formula	case	method	remark	²H quadrupolar coupling constant (C_Q) [MHz]	EFG asymmetry parameter η
amorphous In-Ga-Zn oxide (In:Ga:Zn = 3:1:2)	H atom (neighbours Zn at 1.67 Å (which has 3 O), In at 1.95 Å (5 O); nearest O at 2.77 and 2.81 Å) at an O vacancy holding one H (charge +1; as H on metal; the missing O was bonded to 2 In and 2 Zn; nearest metals Zn at 1.9 Å, In at 2.1 Å, In at 2.9 Å, Zn at 3.1 Å and Ga at 3.1 Å)	HSE06 on r2SCAN geometries	such values missed their lab check, which had only other elements; a learned potential made the glass	0.059	0.35
amorphous In-Ga-Zn oxide (In:Ga:Zn = 2:2:1)	H atom (neighbours In at 1.75 Å (which has 3 O); nearest O at 2.75 and 2.99 Å) at interstitial H (charge -1; as H on metal; nearest metals In at 1.7 Å, In at 3.1 Å, In at 3.2 Å, Ga at 3.4 Å and Ga at 3.5 Å)	DFT-r2SCAN	such values missed their lab check, which had only other elements; a learned potential made the glass; usually not the lowest form at this charge; includes a lasting rearrangement of the glass	0.055	0.08
amorphous In-Zn oxide (In:Zn = 1:3)	H atom (neighbours In at 2.00 Å (which has 5 O), In at 2.09 Å (4 O); nearest O at 2.56 and 2.57 Å) at interstitial H (charge -1; as H on metal; nearest metals In at 2.0 Å, In at 2.1 Å, Zn at 2.4 Å, Zn at 2.6 Å and Zn at 2.7 Å)	HSE06 on r2SCAN geometries	such values missed their lab check, which had only other elements; a learned potential made the glass; usually not the lowest form at this charge	0.042	0.12
amorphous InGaZnO_x (In/Ga/Zn molar ratio 2/1/1)	H atom (of a hydroxyl; nearest O at 0.976 and 1.93 Å; its O has In at 2.07 Å (which has 5 O), Zn at 2.15 Å (4 O)) at an O vacancy holding two H (charge +2; as one H on metal and a hydroxyl; the missing O was bonded to 2 In and 2 Zn; nearest metals Zn at 1.9 Å, In at 2.2 Å, In at 2.2 Å, Zn at 2.6 Å and Zn at 3.5 Å)	LAK on r2SCAN geometries	such values missed their lab check, which had only other elements; a learned potential made the glass	0.259	0.07
amorphous InGaZnO_x (In/Ga/Zn molar ratio 1/1/4)	H atom (of a hydroxyl; nearest O at 0.985 and 1.71 Å; its O has Zn at 1.98 Å (which has 4 O), In at 2.06 Å (5 O)) at interstitial H (charge +1; as a hydroxyl; nearest metals Zn at 2.3 Å, Ga at 2.5 Å, Zn at 2.5 Å, In at 2.6 Å and Zn at 2.9 Å)	DFT-r2SCAN	such values missed their lab check, which had only other elements; a learned potential made the glass; includes a lasting rearrangement of the glass	0.225	0.07
amorphous In-Zn oxide (In:Zn = 1:2)	H atom (of a hydroxyl; nearest O at 0.985 and 1.76 Å; its O has Zn at 2.03 Å (which has 4 O), In at 2.20 Å (6 O)) at interstitial H (charge -1; as a hydroxyl; nearest metals Zn at 2.4 Å, In at 2.4 Å, In at 2.8 Å, Zn at 3.0 Å and In at 3.0 Å)	LAK on r2SCAN geometries	such values missed their lab check, which had only other elements; a learned potential made the glass; it may ionize in a larger cell; metals trap two of the electrons, and in HSE06 such forms are almost never as stable as charge +1	0.228	0.12
a-InGaZnO4 obtained at a quenching rate of 3 K ps⁻¹	H atom (neighbours In at 1.77 Å (which has 5 O), In at 2.03 Å (5 O); nearest O at 2.36 and 2.52 Å) at an O vacancy holding one H (charge -1; as H on metal; the missing O was bonded to 2 In and 1 Ga; nearest metals Ga at 1.7 Å, In at 1.8 Å, In at 2.2 Å, Ga at 3.3 Å and Zn at 3.5 Å)	DFT-r2SCAN	such values missed their lab check, which had only other elements; a learned potential made the glass; it may ionize in a larger cell; metals trap two of the electrons, and in HSE06 such forms are almost never as stable as charge +1	0.057	0.41
amorphous InGaZnO_x (In/Ga/Zn molar ratio 1/3/2)	H atom (neighbours Ga at 1.64 Å (which has 3 O), In at 1.99 Å (3 O); nearest O at 2.66 and 2.72 Å) at an O vacancy holding two H (charge 0; as two H on metals; the missing O was bonded to 2 In, 1 Ga and 1 Zn; nearest metals In at 1.6 Å, Ga at 1.8 Å, Zn at 2.7 Å, In at 3.3 Å and Ga at 3.8 Å)	LAK on r2SCAN geometries	such values missed their lab check, which had only other elements; a learned potential made the glass; the structure isn't a minimum in HSE06; includes a lasting rearrangement of the glass	0.074	0.17